Calculated properties

crystal  system  method  remark  result
NH3-aided breaking of the Si-F bond of Si(OH)3-F by H2O under aqueous conditions  3 added explicit waters, c(etchant) = 1 mol/L, along the associative path  PBE0-D3(BJ)/SMD//B3LYP-D4  this method missed its lab check; the change with temperature is unreliable  log10 of the pseudo-first-order Eyring rate constant per bond in s⁻¹ at 80 °C and 1 mol/L etchant 5.5
the aqueous cleavage of the B-O bond of [B(OH)F2-OSiH3]⁻ (a cluster model of borosilicate glass) by acid hydrolysis with H3O⁺  3 further explicit waters, etchant at 1 mol/L, dissociative path  LC-ωPBE-D3(BJ)/SMD//B3LYP-D4  this method missed its lab check; the change with temperature is unreliable; rough, as its top isn't a saddle  log10 of the pseudo-first-order Eyring rate constant per bond in s⁻¹ at 80 °C and 1 mol/L etchant 1.8; log10 of the pseudo-first-order Eyring rate constant per bond in s⁻¹ at 160 °C and 1 mol/L etchant 2.2
nucleophilic cleavage by F⁻ of the Si–N bond in the Si(NHSiH3)(NH2)2-NHSiH3 cluster model of Si3N4 in aqueous media  3 added explicit waters, c(etchant) = 1 mol/L, along the associative path  LC-ωPBE-D3(BJ)/SMD//B3LYP-D4  this method missed its lab check; the change with temperature is unreliable; ωB97M-V's Si-N barriers are far below those from measured etch rates  log10 of the pseudo-first-order Eyring rate constant per bond in s⁻¹ at 80 °C and 1 mol/L etchant -1.9
Si-Si oxidation in SiH2(SiH3)-SiH3 (Si cluster model) by aqueous H2O2 + HF  3 more explicit waters, c(etchant) = 1 mol/L, etchant preassembled, oxidation in one step  DLPNO-CCSD(T)/CBS//B3LYP-D4 plus ωB97M-V/SMD solvation  this method missed its lab check; the change with temperature is unreliable  decadic logarithm of the Eyring–Polanyi rate per bond in s⁻¹ at 80 °C with the pre-formed etchant complex at 1 mol dm⁻³ -7.1